According to PBEsol, harmonic, tetragonal Li<sub>2</sub>RuH<sub>8</sub> (I-42m) has a lowest non-acoustic phonon frequency at Γ using the PBEsol functional (negative values denote imaginary modes) of 63 1/cm, a highest zone-centre vibrational frequency in PBEsol neglecting LO–TO splitting of 2031 1/cm, a minimum phonon wavenumber over wave vectors that double the unit cell (DFT-PBEsol, negative when imaginary) of -98 1/cm, a largest imaginary phonon frequency from PBEsol (shown as negative, 0 if none) of -98 1/cm and a maximum phonon frequency (PBEsol) of 2048 1/cm.
At the PBEsol, harmonic level, tetragonal LiBaInSb<sub>2</sub> (I-4m2) (element: Ba) shows a lowest non-acoustic phonon frequency at Γ using the PBEsol functional (negative values denote imaginary modes) of 61 1/cm, a highest zone-centre vibrational frequency in PBEsol neglecting LO–TO splitting of 284 1/cm, a minimum phonon wavenumber over wave vectors that double the unit cell (DFT-PBEsol, negative when imaginary) of 30 1/cm, a largest imaginary phonon frequency from PBEsol (shown as negative, 0 if none) of 0 1/cm, a maximum phonon frequency (PBEsol) of 297 1/cm and a ⟨ω<sub>ph</sub>⟩ from PBEsol of 124 1/cm.
According to PBEsol, harmonic, monoclinic uranyl chloride (C2/m) has a lowest non-acoustic phonon frequency at Γ using the PBEsol functional (negative values denote imaginary modes) of 6 1/cm, a highest zone-centre vibrational frequency in PBEsol neglecting LO–TO splitting of 980 1/cm, a minimum phonon wavenumber over wave vectors that double the unit cell (DFT-PBEsol, negative when imaginary) of 1 1/cm, a largest imaginary phonon frequency from PBEsol (shown as negative, 0 if none) of 0 1/cm, a maximum phonon frequency (PBEsol) of 992 1/cm and a ⟨ω<sub>ph</sub>⟩ from PBEsol of 254 1/cm.
At the PBEsol, harmonic level, orthorhombic NaFe<sub>4</sub>S<sub>4</sub> (Cmmm) (element: Fe) shows a lowest non-acoustic phonon frequency at Γ using the PBEsol functional (negative values denote imaginary modes) of 89 1/cm, a highest zone-centre vibrational frequency in PBEsol neglecting LO–TO splitting of 427 1/cm, a minimum phonon wavenumber over wave vectors that double the unit cell (DFT-PBEsol, negative when imaginary) of 10 1/cm, a largest imaginary phonon frequency from PBEsol (shown as negative, 0 if none) of 0 1/cm, a maximum phonon frequency (PBEsol) of 435 1/cm and a ⟨ω<sub>ph</sub>⟩ from PBEsol of 273 1/cm.
According to PBEsol, harmonic, TiFeH6 (F-43m) has a lowest non-acoustic phonon frequency at Γ using the PBEsol functional (negative values denote imaginary modes) of 261 1/cm, a highest zone-centre vibrational frequency in PBEsol neglecting LO–TO splitting of 1906 1/cm, a minimum phonon wavenumber over wave vectors that double the unit cell (DFT-PBEsol, negative when imaginary) of 130 1/cm, a largest imaginary phonon frequency from PBEsol (shown as negative, 0 if none) of 0 1/cm, a maximum phonon frequency (PBEsol) of 1937 1/cm and a ⟨ω<sub>ph</sub>⟩ from PBEsol of 882 1/cm.
According to PBEsol, harmonic, orthorhombic La<sub>2</sub>CuAuGa<sub>4</sub> (Amm2) has a lowest non-acoustic phonon frequency at Γ using the PBEsol functional (negative values denote imaginary modes) of 62 1/cm, a highest zone-centre vibrational frequency in PBEsol neglecting LO–TO splitting of 229 1/cm, a minimum phonon wavenumber over wave vectors that double the unit cell (DFT-PBEsol, negative when imaginary) of 15 1/cm, a largest imaginary phonon frequency from PBEsol (shown as negative, 0 if none) of 0 1/cm, a maximum phonon frequency (PBEsol) of 232 1/cm and a ⟨ω<sub>ph</sub>⟩ from PBEsol of 126 1/cm.
According to PBEsol, harmonic, tetragonal CsSrRu<sub>4</sub>As<sub>4</sub> (P4/mmm) has a lowest non-acoustic phonon frequency at Γ using the PBEsol functional (negative values denote imaginary modes) of 45 1/cm, a highest zone-centre vibrational frequency in PBEsol neglecting LO–TO splitting of 285 1/cm, a minimum phonon wavenumber over wave vectors that double the unit cell (DFT-PBEsol, negative when imaginary) of 22 1/cm, a largest imaginary phonon frequency from PBEsol (shown as negative, 0 if none) of 0 1/cm, a maximum phonon frequency (PBEsol) of 293 1/cm and a ⟨ω<sub>ph</sub>⟩ from PBEsol of 170 1/cm.
According to PBEsol, harmonic, trigonal BaCa<sub>2</sub>As<sub>2</sub> (P-3m1) has a lowest non-acoustic phonon frequency at Γ using the PBEsol functional (negative values denote imaginary modes) of 76 1/cm, a highest zone-centre vibrational frequency in PBEsol neglecting LO–TO splitting of 205 1/cm, a minimum phonon wavenumber over wave vectors that double the unit cell (DFT-PBEsol, negative when imaginary) of 49 1/cm, a largest imaginary phonon frequency from PBEsol (shown as negative, 0 if none) of 0 1/cm, a maximum phonon frequency (PBEsol) of 233 1/cm and a ⟨ω<sub>ph</sub>⟩ from PBEsol of 132 1/cm.